Computed values

crystal, symmetry, system, method, remark, hole mass (harmonic mean over directions) [m_e]
indium monotelluride, "R-3m, #166", "2D form, 2-layer slab", r2SCAN+D3(BJ), -, 2.022
magnesium orthogermanate, "Fddd, #70", -, vdW-DF2, -, 1.558
K₂PbW₂O₈, "R-3m, #166", -, r2SCAN+rVV10, -, 1.231
NaCN4H3O, Pmma, -, rev-vdW-DF2, doubtful, 1.825